[r2SCAN] α-GaLiO2 in R-3m, #166: crystallographic density Dx = 5.11 g/cm³ [lab value: GaLiO2 (orthorhombic, class 2mm, Pna21): density 4.19 g/cm³]
[LDA] CaGeN2 in Pna21, #33: crystallographic density Dx = 4.51 g/cm³
[r2SCAN] ScCuGe in P-62m: crystallographic density Dx = 6.23 g/cm³, decomposition energy (negative if stable) = -62 meV per atom, cohesive energy (E_coh) = 4.64 eV/atom, N(EF) = 0.15 per eV per atom
[r2SCAN+rVV10] Ga2La2I in P63/mmc, #194: crystallographic density Dx = 6.47 g/cm³, decomposition energy (negative if stable) = -48 meV per atom, cohesive energy (E_coh) = 4.30 eV/atom, N(EF) = 0.38 per eV per atom
[r2SCAN+D4] AlTeBr3Cl4 in R3, #146: crystallographic density Dx = 2.60 g/cm³
[r2SCAN+rVV10] AgMgAs in F-43m, #216: crystallographic density Dx = 5.61 g/cm³, decomposition energy (negative if stable) = 68 meV per atom, cohesive energy (E_coh) = 3.05 eV/atom
[r2SCAN] Cd3TeO6 in P21/c, #14: crystallographic density Dx = 7.42 g/cm³, cohesive energy (E_coh) = 3.56 eV/atom
[r2SCAN] Li2TiVN3 in R3m: crystallographic density Dx = 4.20 g/cm³, decomposition energy (negative if stable) = 98 meV per atom, cohesive energy (E_coh) = 5.06 eV/atom, N(EF) = 0.09 per eV per atom
[r2SCAN] KSr(CO3)F in P-6m2: crystallographic density Dx = 3.04 g/cm³, decomposition energy (negative if stable) = 8 meV per atom, cohesive energy (E_coh) = 5.41 eV/atom
[PBE] IrNiLuB in P3212, #153: crystallographic density Dx = 12.69 g/cm³, decomposition energy (negative if stable) = -13 meV per atom, cohesive energy (E_coh) = 6.30 eV/atom, N(EF) = 0.57 per eV per atom
[r2SCAN] ZnBa2As2 in Ibam, #72: crystallographic density Dx = 5.29 g/cm³, decomposition energy (negative if stable) = -64 meV per atom, cohesive energy (E_coh) = 3.42 eV/atom
[r2SCAN] Cd8Rb6O11 in P21/c, #14: crystallographic density Dx = 5.57 g/cm³, decomposition energy (negative if stable) = 6 meV per atom, cohesive energy (E_coh) = 3.02 eV/atom